Computed values

r2SCANh gives In6PSb5 in C222 (at 0.5 GPa) a computed band gap Eg of 0.58 eV.